First-principles data

compound & symmetry & system & theory & remark & result \\
\hline
TiPt₈ & I4/mmm, No. 139 & - & r2SCAN & - & resistivity ρ at 300 K 12 μΩ cm \\
KBS2 & R-3c & - & r2SCAN & - & mean force-constant self-term for K 28 N/m; mean force-constant self-term for B 316 N/m; mean force-constant self-term for S 196 N/m \\
TlPt₂S₃ & P-3m1, No. 164 & conduction-band electrons & r²SCAN with spin–orbit coupling & The undoped crystal's own electrons and holes change the coefficient by 10 μV/K or more up to 10¹⁸ per cm³ at 900 K, and the second set's often at heavier doping and lower temperature too. Those values hang on the gap, and on giving electrons and holes the same relaxation time. r2SCAN usually makes a gap too narrow. HSE06 gives these bands a gap of 1.51 eV & thermopower at 600 K for a doping level of 1e+18 cm⁻³ -693 uV/K; thermopower at 600 K for a doping level of 1e+19 cm⁻³ -495 uV/K; thermopower at 600 K for a doping level of 1e+20 cm⁻³ -300 uV/K; thermopower at 600 K for a doping level of 1e+21 cm⁻³ -119 uV/K \\
Co3Pt5 & P4/mmm & - & PBEsol & - & resistivity ρa at room temperature 4.0 μΩ cm; c-axis resistivity at room temperature 5.7 μΩ cm \\
CdAl₂SeS₃ & P1, No. 1 & calculated at 600 K & r2SCAN & - & median mean free path of heat-carrying phonons 67 nm; median velocity of the phonons responsible for heat conduction 2.6 km/s; median τph (heat carriers) 24 ps \\
K6Si2O7 & P21/c & - & r2SCAN & - & highest lattice vibrational frequency 998 1/cm; highest zone-centre LO frequency 998 1/cm; average phonon frequency 329 1/cm; first-moment Debye temperature 630 K; largest phonon band gap 191 1/cm; vibrational zero-point energy 61.1 meV per atom \\
scottyite (BaCu₂Si₂O₇) & - & Si 2p XPS peak, reference: silicon, in space group 227 & r2SCAN & - & binding energy EB (E_VBM = 0) 100.05 eV; XPS chemical shift 1.26 eV; initial-state term of the binding energy shift ΔEB -0.69 eV; screening contribution to the core-level shift 1.94 eV \\
BaIn₂ & Imma, No. 74 & p-type conduction & HSE06 with spin–orbit coupling & - & thermopower at 900 K for a doping level of 1e+18 cm⁻³ 4 uV/K; thermopower at 900 K for a doping level of 1e+19 cm⁻³ 4 uV/K; thermopower at 900 K for a doping level of 1e+20 cm⁻³ 5 uV/K; thermopower at 900 K for a doping level of 1e+21 cm⁻³ 19 uV/K \\
Cs₆K₃GaSb₄ & P6₃/mmc, No. 194 & calculated at 300 K & r²SCAN+rVV10 & - & lattice thermal conductivity along the a axis 0.53 W/m·K; LTC along the b-axis 0.53 W/m·K; lattice part of the thermal conductivity along c 0.44 W/m·K \\
Ag₂InAlO₄ & P-3m1, No. 164 & - & r²SCAN with spin–orbit coupling & The undoped crystal's own electrons and holes change the coefficient by 10 μV/K or more up to 10¹⁸ per cm³ at 900 K, and the second set's often at heavier doping and lower temperature too. Those values hang on the gap, and on giving electrons and holes the same relaxation time. r2SCAN usually makes a gap too narrow. HSE06 gives these bands a gap of 2.03 eV & intrinsic conductivity normalised by the relaxation time τ at 900 K 0.017 ×10¹⁸ per Ω m s \\
Sb₄O₅Cl₂ & P2₁/c, No. 14 & - & r²SCAN+rVV10 and r²SCAN & - & wavenumber of the most intense infrared band 471 1/cm; highest infrared intensity among the vibrational modes 1956 km/mol; summed IR intensity ΣI_IR 10095 km/mol; frequency of the highest polar LO mode 880 1/cm \\
Mg2(BO3)F & Pnma & at 600 K & r2SCAN & - & intragrain lattice thermal conductivity along a for a grain size of 100 nm 3.9 W/m·K; single-grain lattice thermal conductivity κl (b axis, 100 nm grain) 5.7 W/m·K; c-axis lattice thermal conductivity of a single 100 nm grain 3.5 W/m·K \\
CuMgInTe₃ & Cm, No. 8 & - & r²SCAN+rVV10 & - & E_form -0.5 eV per atom \\
Ba₂V₂OSe₂F₂ & I4/mmm, No. 139 & - & r²SCAN and HSE06 & - & wavenumber of the most intense infrared band 428 1/cm; highest infrared intensity among the vibrational modes 1357 km/mol; summed IR intensity ΣI_IR 3143 km/mol; frequency of the highest polar LO mode 479 1/cm \\
Co(N2H5)2(SO4)2 & P-1 & - & r²SCAN+U+rVV10 and HSE06 & - & ε_inf 2.58; ionic contribution to the dielectric constant 3.36; optical index n 1.60; birefringence 0.031; below-gap reflectance 0.054; electronic polarizability αe 17.2 Å³ per formula unit \\
LiCdSb & F-43m, No. 216 & - & r²SCAN+rVV10 & - & highest lattice vibrational frequency 283 1/cm; highest zone-centre LO frequency 271 1/cm; average phonon frequency 149 1/cm; first-moment Debye temperature 286 K; largest phonon band gap 96 1/cm; vibrational zero-point energy 27.7 meV per atom \\
Sr₅As₂P₆ & C2/m, No. 12 & conduction-band electrons & r²SCAN with spin–orbit coupling & - & thermopower at 600 K for a doping level of 1e+18 cm⁻³ -636 uV/K; thermopower at 600 K for a doping level of 1e+19 cm⁻³ -440 uV/K; thermopower at 600 K for a doping level of 1e+20 cm⁻³ -256 uV/K; thermopower at 600 K for a doping level of 1e+21 cm⁻³ -90 uV/K \\
Na₅Nd₄Si₄O₁₆F & I-4, No. 82 & calculated at 300 K & r2SCAN & - & intragrain lattice thermal conductivity along a for a grain size of 100 nm 0.87 W/m·K; single-grain lattice thermal conductivity κl (b axis, 100 nm grain) 0.87 W/m·K; c-axis lattice thermal conductivity of a single 100 nm grain 1.1 W/m·K \\
Rb2PtS2 & Immm & at 300 K & r²SCAN+rVV10 & - & median mean free path of heat-carrying phonons 22 nm; median velocity of the phonons responsible for heat conduction 2.2 km/s; median τph (heat carriers) 11 ps \\
Ba2Sc2O5 & Pbam & holes & HSE06 with spin–orbit coupling & - & thermopower at 900 K for a doping level of 1e+18 cm⁻³ 808 uV/K; thermopower at 900 K for a doping level of 1e+19 cm⁻³ 610 uV/K; thermopower at 900 K for a doping level of 1e+20 cm⁻³ 411 uV/K; thermopower at 900 K for a doping level of 1e+21 cm⁻³ 211 uV/K \\
HfZr₂Pt₄Sb₄ & I-42m, No. 121 & conduction-band electrons & r²SCAN with spin–orbit coupling & The undoped crystal's own electrons and holes change the coefficient by 10 μV/K or more up to 10¹⁸ per cm³ at 900 K, and the second set's often at heavier doping and lower temperature too. Those values hang on the gap, and on giving electrons and holes the same relaxation time. HSE06 gives these bands a gap of 1.15 eV & thermopower at 900 K for a doping level of 1e+18 cm⁻³ -522 uV/K; thermopower at 900 K for a doping level of 1e+19 cm⁻³ -413 uV/K; thermopower at 900 K for a doping level of 1e+20 cm⁻³ -244 uV/K; thermopower at 900 K for a doping level of 1e+21 cm⁻³ -132 uV/K \\
VMo₃ & Fm-3m, No. 225 & - & r2SCAN & - & highest lattice vibrational frequency 297 1/cm; average phonon frequency 213 1/cm; first-moment Debye temperature 409 K; largest phonon band gap 0 1/cm; vibrational zero-point energy 39.7 meV per atom; isochoric specific heat capacity (298 K) 0.269 J g⁻¹ K⁻¹ \\
Na₆CoSe₄ & P6₃mc, No. 186 & calculated at 300 K & r2SCAN & - & frequency below which phonons contribute 50% of κL 32 1/cm; frequency below which phonons contribute 90% of κL 88 1/cm \\
YAsS₄ & P-1, No. 2 & calculated at 600 K & r²SCAN+rVV10 & - & median group speed of heat-carrying modes in the direction of best heat conduction 1.8 km/s; median heat-carrier lifetime in the most thermally conductive direction 6.2 ps \\